First-principles data

| Formula | Symmetry | System | Theory | Surface energy [J/m²] |
|---|---|---|---|---|
| (001) Cu3Mg5CoO9 surface | P-1 | - | DFT-r2SCAN | 1.2 |
| Co5Ni2Pt5 | P4/mmm | (001) surface | DFT-r2SCAN | 2.2 |
| CsZr8Te9 | P-6m2 | (0001) surface | DFT-r2SCAN | 0.3 |
| (110) H-LaBO3 surface | P21/m | - | DFT-r2SCAN | 0.6 |